Calculated properties

[r²SCAN] wurtzite GaN [P63mc], As on N's site: number of unpaired electrons (q = +2) = 0.0, number of unpaired electrons (q = +1) = 1, number of unpaired electrons (q = 0) = 0.0, m_loc(As), q = +1, PAW-sphere projection = 0.22 μ_B
[RPBE at r2SCAN's lattice] sinoite (disilicon dinitride oxide), F replacing O paired with a N-on-O antisite, charge 0, Cs symmetry, local vibrational mode: the highest of 2, an asymmetric Si-N-Si stretch (remark: its lab check passed, but had no case like this): harmonic vibrational wavenumber = 1275 1/cm
[HSE06 on r2SCAN geometries] a-InGaZnO4 at a low density of 4.75 g/cm³, O atom (bonded to 2 In, 1 Ga and 1 Zn at 1.90 to 2.30 Å), defect-free, quenched sample 2 (remark: such values missed their lab check; a learned potential made the glass): oxygen-17 quadrupolar coupling C_Q = -1.16 MHz
[HSE06-D3(BJ)//r2SCAN+rVV10] pristine monoclinic ZrO2(-111), etch step *ZrF2 + *O + HF(g) → *ZrF2-F + *O-H (HF splitting its H-F bond; once the site has reacted with 2 HF), 1.33 nm² cell (remark: not checked against measurements): energy of adsorption before the reaction step (negative if bound) = -0.89 eV
[r2SCAN+rVV10] Ru(0001)-supported Ir6 cluster, unreacted with the surface (remark: this method missed its lab check; a larger cell may hold a lower, longer shape): energy of the heaped or upright form less the flat-lying form = 1.81 eV
[r2SCAN-D4//ωB97X-D3(BJ)] gaseous RuCpH(CO)2, name: dicarbonyl(cyclopentadienyl)hydridoruthenium (remark: not checked against measurements; the ion is at best metastable): vertical detachment energy of the anion = 1.15 eV
[HSE] polar orthorhombic (Pca21) HfO2 with Gd on 6.25% of the cation sites, Sc on 6.25% of the cation sites and compensating vacancies on 3.12% of the O sites, stress-free, one quasi-random Hf28Gd2Sc2O62 cell, single domain, axis 1 the long one and 3 along the polarization as counted from fluorite (remark: not checked against measurements): C44 = 83 GPa, C55 = 72 GPa, C66 = 107 GPa
[transition-state theory on r2SCAN-D4//PBE0-D3(BJ)] gas-phase reaction ZnMe(vinyl) → ZnHMe + C2H2 (remark: not checked against measurements): log10(k∞/s⁻¹) at 200 °C = -11.4, log10(k∞/s⁻¹) at 300 °C = -7.1, log10(k∞/s⁻¹) at 400 °C = -4.0
[HSE06 (relaxed in HSE06)] peroxide defect (q = +2) formed by hole self-trapping in amorphous In-Ga oxide with In:Ga = 3:1, on atoms within a few Å of an O site at the top of the valence band, originally bonded to In at 2.05 Å, In at 2.14 Å, In at 2.19 Å (remark: a learned potential made the glass; not checked against measurements, and a related check on crystals missed; one site in one model): (+2/0) charge transition level below the CBM = 1.06 eV, (+2/0) charge transition level above the VBM = 1.17 eV
[r²SCAN] intact O2 molecule in the interstitial space of amorphous In–Ga–Zn oxide (In/Ga/Zn = 1/3/2), at a site beside a void where it rests at charge 0 as a triplet O2 molecule, with O bonded to no metal, and O bonded to no metal, Fermi level at the conduction band minimum, against O2 gas (remark: a learned potential made the glass; not checked against measurements, and a related check on crystals missed; without dispersion; one site in one model): E_f (q = 0) = 0.65 eV, E_f (q = -1) = 0.30 eV, E_f (q = -2) = 0.20 eV
[ωB97M-V/SMD//B3LYP-D4] the first transition state in the aqueous cleavage of the Si-H bond of Si(OH)F2-H by HF, 3 further explicit waters, etchant at 1 mol/L, associative path; at this point: Si-F forms and H transfer: WBI of the Si–H bond to the leaving group = 0.85, q_IAO(central Si) = 1.77 e, IAO charge q(H) of the leaving atom = -0.21 e, bond order (Wiberg) of the nascent Si–F bond = 0.17
[ωB97X-D3(BJ)] gaseous HfCp(OH)⁺, doublet, cation of: (cyclopentadienyl)(hydroxo)hafnium: ZPVE = 2.674 eV
[rev-vdW-DF2] reaction 31 NiCp2(g) + 6 Si2Cl6(g) + 49 H2(g) → Ni31Si12(s) + 62 CpH(g) + 36 HCl(g) (remark: this method missed its lab check, putting depositions too far uphill): reaction energy from total electronic energies = -23.00 eV, Gibbs reaction energy at 200 °C, all gases at 1 bar each = -31.51 eV, Gibbs reaction energy at 300 °C, all gases at 1 bar each = -34.14 eV, Gibbs reaction energy at 400 °C, all gases at 1 bar each = -36.49 eV
[PBEsol ΔSCF on r2SCAN+rVV10 geometries] hydroxylated (-111) surface of monoclinic HfO2 with 2.3 terminal and 2.3 bridging OH groups per nm², F atom (in C5HF6O2; bonded to C; one of 6 alike) of reacted hexafluoroacetylacetone (enol) (split into C5HF6O2 (on Hf) and H (on O)), coverage 0.76 per nm² (remark: its lab check passed, but had no case like this; other products may be lower): binding energy E_b of the fluorine 1s level with respect to the vacuum level of the surface without adsorbates (calibrated to one measured line) = 693.42 eV
[HSE06 ΔSCF on r2SCAN+rVV10 geometries] clean (10-10)-oriented AlN surface, surface N atom (bonded to 3 Al, and to Si of the adsorbate; 0.2 Å above the adsorbate-free surface's top heavy atom) beside reacted SiHMe3 (split into C2H7Si (on Al and N) and CH3 (on Al)), coverage 1.08 per nm² (remark: its lab check passed, but had no case like this; other products may be lower): binding energy E_b of the nitrogen 1s level with respect to the vacuum level of the surface without adsorbates (calibrated to one measured line) = 402.12 eV, ΔBE(N 1s) vs. the substrate peak = 1.00 eV
[PBE0-D3(BJ)/SMD//B3LYP-D4 with no outer waters and a literature proton hydration energy] reaction [MoO2Cl(OH)(H2O)2] ⇌ [MoO3Cl]⁻ + 2 H2O + H⁺ in aqueous solution (remark: the same calculation in ωB97M-V/SMD missed its lab check; the method's mean absolute error on like measurements is 4.1 log units): ionisation constant pKa at 25 °C = -4.1
[HSE06 + Boltzmann transport with a constant mean free path] hexagonal ScOs2 [P63/mmc], r2SCAN structure (remark: not checked against measurements): transverse orbital magnetoresistance Δρ/ρ at Bλ = 100 T nm (averaged over three axes) = 1.4 %, transverse orbital magnetoresistance Δρ/ρ at Bλ = 1000 T nm (averaged over three axes) = 39 %, longitudinal orbital magnetoresistance Δρ/ρ at Bℓ = 100 T nm, averaged over three axes = 0.62 %, longitudinal orbital magnetoresistance Δρ/ρ at Bℓ = 1000 T nm, averaged over three axes = 14 %
[DD-RSH-CAM] 4H-silicon carbide, Co replacing Si, on the 2b site with 4 C neighbours at a mean 1.89 Å (remark: this method missed its lab check): upper limit of the stable charge-state range = 1 e, q_min (lowest stable charge state) = -2 e
[RPBE//rev-vdW-DF2] breakdown of CCHCHC(C)CHC already adsorbed on rhodium (111) into CCHCHCCHC* and adsorbed C (remark: not checked against measurements): Δ_rE for separately adsorbed species = 0.36 eV
[ωB97M-V//r2SCAN+rVV10] amorphous WO3 with 4.1 OH per nm² (a model of tungsten's native oxide), H2O adsorbed on a full inhibitor layer of butanethiol (bound by BuSH + OH* → C4H9S* + H2O; 4.1 per nm²), 1.46 nm² cell (remark: r2SCAN+rVV10 missed its lab check on layers' densities and losses; one patch of a glass that a learned potential made): energy of molecular adsorption, with negative values meaning bound = -0.46 eV
[HSE06-D3//r2SCAN+rVV10] NEt3 adsorbed on amorphous SiO2 with 4.1 OH per nm², coverage 0.69 per nm², reacted: C6H16N (with H from the surface, unbound) (remark: the same calculation in r2SCAN+rVV10 missed its lab check; one small patch, and a learned potential made the glass; the surface is metastable, as it has a lower form; other products may be lower): reactive adsorption energy relative to the gas-phase molecule (negative = exothermic) = -1.52 eV
[r²SCAN] carbon-doped InP (F-43m) with a dopant concentration of 7.3×10²⁰ atoms/cm³ (3.7% of the phosphorus replaced), periodic array of neutral dopants, at the undoped r2SCAN+rVV10 lattice (remark: not checked against measurements): average relative change in lattice parameter for an unconstrained cell = -0.516 %, ratio of linear lattice strain to dopant concentration, ε/N = -7.10 Å³, calculated energy gap change attributable purely to doping-induced lattice strain = 0.090 eV
[harmonic transition-state theory on r2SCAN+rVV10//rev-vdW-DF2] the reaction SiH2SiH2* → 2 SiH2* on Si-terminated NbSi2(10-12) (remark: the same calculation in rev-vdW-DF2 missed its lab check on barriers; an adsorbate has partly split): log10 of the forward rate coefficient in s⁻¹ at 200 °C = 9.2, log10 of the forward rate coefficient in s⁻¹ at 300 °C = 9.8, log10 of the forward rate coefficient in s⁻¹ at 400 °C = 10.1
[transition-state theory on ωB97M-V//r2SCAN+rVV10] (2×1) Si(100) with H on every dimer atom, one each, etch step (*Si)2Si(OH)2 + HF(g) → (*Si)SiF(OH)2 + *SiH (HF breaking the Si-Si back bond; once the site has reacted with 1 H2O), 1.18 nm² cell (remark: r2SCAN+rVV10 missed its lab check on barriers): log10 of the reaction rate per free site (s⁻¹) from the gas at 1 Torr and 25 °C = -17.2, log10 of the reaction rate per free site (s⁻¹) from the gas at 1 Torr and 250 °C = -8.8, log10 of the reaction rate per free site (s⁻¹) from the gas at 1 Torr and 600 °C = -4.2, log10 of the kinetic constant in s⁻¹ for the adsorbed molecule passing over the barrier at 25 °C = -13.3, log10 of the kinetic constant in s⁻¹ for the adsorbed molecule passing over the barrier at 250 °C = -2.3, log10 of the kinetic constant in s⁻¹ for the adsorbed molecule passing over the barrier at 600 °C = 3.7
[r2SCAN+rVV10] clean β-Si3N4(0001) surface, surface N atom (bonded to 3 Si, and to Zn of the adsorbate; 1.7 Å below the adsorbate-free surface's top heavy atom) beside reacted ZnEt2 (split into C2H5Zn (on N and Si) and C2H5 (on Si)), coverage 0.67 per nm² (remark: the surface is metastable, as it has a lower form; other products may be lower): minimum N–Si bond length = 1.75 angstrom, longest N–Si bond length = 1.76 angstrom, N(surface)-Zn(adsorbate) bond distance = 2.27 angstrom
[scalar-relativistic r2SCAN] an isolated pair of neutral O and Ar atoms, lowest electronic state found, spin-unrestricted: spin-squared expectation value ⟨S²⟩ at 2.4 Å = 2.01, spin-squared expectation value ⟨S²⟩ at 2.6 Å = 2.01, spin-squared expectation value ⟨S²⟩ at 2.8 Å = 2.01
[TASK] near-interface Al_Ga in an a-Al2O3/a-InGaZnO4 stack, 0.4 Å into the amorphous InGaZnO4 from interface 1 (remark: one site in one model; shallow levels aren't counted): stable defect charge from VBM to CBM of amorphous InGaZnO4 = 0.00 e
[B2GP-PLYP-D3(BJ)//ωB97X-D3(BJ)] the gas-phase dissociative ionization e⁻ + CoCl2(NH2) → CoCl(NH2) + Cl⁺ + 2 e⁻ (remark: not checked against measurements; an electronic state is unsure): thermochemical reaction threshold ΔE(0 K) = 14.74 eV
[PBEsol ΔSCF on r2SCAN+rVV10 geometries] clean bixbyite In2O3(111) surface, O atom (in ClMoO2; bonded to Mo, and to In of the surface; one of 2 alike) of reacted MoO2Cl2 (split into ClMoO2 (on In and O) and Cl (on In)), coverage 0.56 per nm² (remark: not checked against measurements; other products may be lower): O 1s XPS chemical shift referenced to the O atom bonded to Mo in the free MoO2Cl2 molecule = -1.96 eV
[r2SCAN on HSE06 geometries] zinc-blende SiGe, Si vacancy, an ordered alloy, charge +1, spin 1/2, about C3v symmetry, nucleus: Si with 4 Ge at 2.40 Å, 4.68 Å from the atom with the most spin, mean of 3 alike (remark: sensitive to the k-mesh): atomic spin population (Voronoi partitioning) = -0.001 electrons
[HSE06 on r2SCAN geometries] amorphous In-Ga-Zn oxide (In:Ga:Zn = 10:1:1), O atom (bonded to 4 In; 2.65 Å from the defect) at interstitial H (charge -1; as H on metal; nearest metals In at 1.9 Å, In at 2.2 Å, In at 2.6 Å, In at 3.2 Å and In at 3.3 Å) (remark: such values missed their lab check; a learned potential made the glass; usually not the lowest form at this charge): oxygen-17 quadrupolar coupling C_Q = 1.33 MHz
[r2SCAN-D4//ωB97X-D3(BJ)] the gas-phase dissociative electron attachment e⁻ + Zr(MeCp)2Me → Zr(MeCp)Me + MeCp⁻ (remark: not checked against measurements): thermochemical reaction threshold ΔE(0 K) = 2.90 eV